Q: What does rev-vdW-DF2 give for RhCl(CO)2* → Rh(CO)2* + Cl* on H-precovered Al/Rh-terminated RhAl(110) (11.9 H/nm²) (supercell area of 1.01 nm²) (remark: this method missed its lab check on clean surfaces' barriers; the barrier may be too high, as the path starts above the reactants' lowest state; the saddle has no imaginary mode on a rigid slab; the clean surface's value is doubtful)?
A: The change in transition-state energy from the clean surface, with both energies relative to the gas is 0.83 eV.

Q: What does rev-vdW-DF2 give for the reaction Rh(Me-amd)(CO)2* + H* → Rh(CO)2* + HMe-amd* on Rh(111) precovered with 10.2 H per nm² (1.57 nm² cell, HMe-amd: N,N'-dimethylacetamidine, Me-amd: N,N'-dimethylacetamidinate) (remark: this method missed its lab check on clean surfaces' barriers; the barrier may be far too high, as the path may not begin at the reactant's lowest pose; DFT didn't follow the whole path; the clean surface's cell may differ in width)?
A: The change in transition-state energy from the clean surface, with both energies relative to the gas is 0.52 eV.

Q: What does r²SCAN+rVV10//rev-vdW-DF2 give for the reaction AlH3(N(CH3)3)* → AlH2(N(CH3)3)* + H* on Ru(0001) precovered with 3.1 Me-amd per nm² (1.59 nm² cell, Me-amd: N,N'-dimethylacetamidinate) (remark: the same calculation in rev-vdW-DF2 missed its lab check on clean surfaces' barriers; the clean surface's cell may differ in width)?
A: The change in transition-state energy from the clean surface, with both energies relative to the gas is 1.95 eV.

Q: What does r²SCAN+rVV10//rev-vdW-DF2 give for the reaction SiH2I2* → SiH2I* + I* on Si-terminated tetragonal MoSi2(112) precovered with 4.0 PF3 per nm² (1.24 nm² cell) (remark: the same calculation in rev-vdW-DF2 missed its lab check on clean surfaces' barriers; the layer has a lower arrangement that the search missed; the surface itself rearranges; counts from the reactant's rearranged layer; the top may be too high, as its layer is in a higher form than the reactant's; the search may have missed a lower arrangement of the layer; only an estimate, as no saddle converged; it binds differently on the clean surface)?
A: The change in transition-state energy from the clean surface, with both energies relative to the gas is 0.05 eV.

Q: What does rev-vdW-DF2 give for the reaction Ir(C2H4)2(acac)* → Ir(CH3C(O)CC(CH3)O)(C2H4)2* + H* on Ir(111) precovered with 11.2 Al per nm² (1.61 nm² cell, acac: acetylacetonate) (remark: this method missed its lab check on clean surfaces' barriers; the barrier may be too high, as the path starts above the reactants' lowest state; the surface itself rearranges; the search may have missed a lower arrangement of the layer; the clean surface's value is doubtful; it binds differently on the clean surface)?
A: The change in transition-state energy from the clean surface, with both energies relative to the gas is 0.03 eV.

Q: What does RPBE//rev-vdW-DF2 give for the reaction TaCl* → Ta* + Cl* on Al-terminated Al3Ta(110) precovered with 8.6 C per nm² (supercell area of 1.4 nm²) (remark: the layer has a lower arrangement that the search missed; the saddle has no imaginary mode on a rigid slab; the surface itself rearranges; may include a further rebuilding of the surface)?
A: The change in transition-state energy from the clean surface, with both energies relative to the gas is -2.70 eV.

Q: What does optB88-vdW//rev-vdW-DF2 give for *Si3H8 decomposition to *SiH3SiH2 + *SiH3 over the Si-terminated (111) facet of CoSi2 already covered by 9.0 Cl adatoms per nm² (supercell area of 1.12 nm²) (remark: the same calculation in rev-vdW-DF2 missed its lab check on clean surfaces' barriers; the surface itself rearranges; may include a further rebuilding of the surface; only an estimate, as no saddle converged; it binds differently on the clean surface)?
A: The change in transition-state energy from the clean surface, with both energies relative to the gas is 1.93 eV.

Task: estimate the r²SCAN+rVV10//rev-vdW-DF2 result for the reaction MoF* → Mo* + F* on Si-terminated Mo3Si(110) precovered with 14.8 Si per nm² (1.35 nm² cell) (remark: the same calculation in rev-vdW-DF2 missed its lab check on clean surfaces' barriers; the layer has a lower arrangement that the search missed; the barrier may be too high, as the path starts above the reactants' lowest state; the saddle has no imaginary mode on a rigid slab; the surface itself rearranges; a lower path, on which other bonds change too, may exist).
Answer: change in transition-state energy from the clean surface, with both energies relative to the gas -0.84 eV

Q: What does rev-vdW-DF2 give for the reaction HCOOH* → HCOO* + H* on Mo(321) precovered with 1.2 C6H6 per nm² (1.67 nm² cell) (remark: this method missed its lab check on clean surfaces' barriers; the clean surface's cell may differ in width)?
A: The change in transition-state energy from the clean surface, with both energies relative to the gas is -0.18 eV.

Q: What does rev-vdW-DF2 give for SiH3Cl* → SiH2Cl* + H*, Co/Si-terminated CoSi(100), 3.2 Me-amd nm⁻² precoverage (1.56 nm² cell, Me-amd: N,N'-dimethylacetamidinate) (remark: this method missed its lab check on clean surfaces' barriers; the layer has a lower arrangement that the search missed; the surface itself rearranges; the layer rearranges into a higher form than its reference, and a lower one may exist; the clean surface's cell may differ in width)?
A: The change in transition-state energy from the clean surface, with both energies relative to the gas is 0.88 eV.

Q: What does optB88-vdW//rev-vdW-DF2 give for the reaction SiH3Cl* → SiH3* + Cl* on Si-terminated NbSi2(10-12) precovered with 16.3 F per nm² (1.53 nm² cell) (remark: the same calculation in rev-vdW-DF2 missed its lab check on clean surfaces' barriers; the layer has a lower arrangement that the search missed; the barrier may be too high, as the path starts above the reactants' lowest state; the saddle has no imaginary mode on a rigid slab; the surface itself rearranges; the layer rearranges into a higher form than its reference, and a lower one may exist; may include a further rebuilding of the surface; it binds differently on the clean surface)?
A: The change in transition-state energy from the clean surface, with both energies relative to the gas is 3.74 eV.

Q: What does optB88-vdW//rev-vdW-DF2 give for the dissociation of adsorbed Ti(CH3)Cl3 into adsorbed Ti(CH3)Cl2 and Cl on the Si-terminated C54-TiSi2(111) surface precovered with 3.7 N(CH3)2/nm² (supercell area of 1.36 nm²) (remark: the same calculation in rev-vdW-DF2 missed its lab check on clean surfaces' barriers; the barrier may be far too high, as the path may not begin at the reactant's lowest pose; the saddle has no imaginary mode on a rigid slab; the surface itself rearranges; the layer rearranges into a higher form than its reference, and a lower one may exist; it binds differently on the clean surface)?
A: The change in transition-state energy from the clean surface, with both energies relative to the gas is 0.96 eV.